tetragonal In1 La2 Si1 (P4/mmm, no. 123), lattice parameters set to La2InGa values by WC (remark: doubtful) => ⟨vF⟩ 2.584 10⁵ m/s
tetragonal Cu1 Na1 Se4 Sn1 Zn1 (I-4, no. 82) by DFT-PBEsol => mean atomic volume 25.2 Å³ per atom
tetragonal Ba2 O5 Sc2 (P4/mmm, no. 123) by DFT-r2SCAN => lattice constant a 4.152 Å, unit-cell parameter c 8.229 Å, ρ 5.204 g/cm3, average nearest-neighbor distance 2.224 Å
monoclinic Al5 As2 Sb3 (Cm, no. 8), +2.25% (001) biaxial strain by DFT-PBEsol => calculated Eg^dir 1.069 eV
PTaO4 (Cm) by DFT-r2SCAN => hole effective mass (harmonic mean over directions) 1.796 m₀
tetragonal Ni1 Si1 Zr1 (I4/mmm, no. 139) by DFT-r2SCAN => c-axis resistivity–mean free path product 8.686 10⁻¹⁶ Ω m²
tetragonal Pd3 Zr1 (I4/mmm, no. 139) by DFT-HSE06 => θD from elastic constants 349.1 K
Sc3TlC (Pm-3m) by PET-OMAD-S (machine-learned potential) => B0 99 GPa